| Formula | Case | Method | Remark | (+1/0) thermodynamic transition level below the conduction band edge [eV] | (0/-1) thermodynamic transition level below the conduction band edge [eV] | (+1/-1) thermodynamic transition level above the valence band edge [eV] | (+1/0) thermodynamic transition level above the valence band edge [eV] | (0/-1) thermodynamic transition level above the valence band edge [eV] |
|---|---|---|---|---|---|---|---|---|
| N_O defect in amorphous InGaZnO4 with a low mass density of 4.75 g cm⁻³ | oxygen site, original nearest neighbors: Zn 2.06 Å, In 2.07 Å, In 2.09 Å | HSE06 (relaxed in HSE06) | a learned potential made the glass; not checked against measurements, and a related check on crystals missed; one site in one model | 1.09 | 0.69 | 1.42 | 1.22 | 1.62 |